Q: What does r²SCAN give for Pd on the Ga site in tetragonal zinc gallate (ZnGa2O4) (space group I41/amd, tetragonal) (1 out of 8)?
A: The ΔE_sub is 4.6 eV.

Q: What does PBEsol give for As on the Si site in cubic Cu7Si (space group Fm-3m, cubic) (1 out of 4)?
A: The ΔE_sub is 0.8 eV.

Q: What does BEEF-vdW give for Pd on the Pt site (6-fold site) in cubic PuPt5 (space group F-43m, cubic) (1 out of 20) (remark: not the ground state; doubtful: it includes the strain energy of another functional's geometry)?
A: The ΔE_sub is 0.2 eV.

Q: What does HSE06 give for Au on the Cu site in 3R-copper indium oxide (1 out of 7) (remark: doubtful: it includes the strain energy of another functional's geometry)?
A: The ΔE_sub is 0.9 eV.

Task: estimate the r²SCAN result for Ta on the Re site in orthorhombic Nb2WReSe8 (space group Pmm2, orthorhombic) (1 out of 4) (remark: doubtful: it includes the strain energy of another functional's geometry).
Answer: ΔE_sub -3.4 eV

Q: What does r2SCAN+SOC give for Sr on the Mg site (4-fold site) in trigonal Mg3Nb6O11 (space group P-3m1, trigonal) (1 out of 6) (remark: doubtful: it includes the strain energy of another functional's geometry)?
A: The ΔE_sub is 0.5 eV.

Q: What does r²SCAN give for Se on the Te site in A15 Nb3Te (1 out of 8)?
A: The ΔE_sub is 0.2 eV.

Q: What does r²SCAN give for Pb on the Tl site in monoclinic Tl2PdHgCl6 (space group C2/m, monoclinic) (1 out of 6)?
A: The ΔE_sub is 0.2 eV.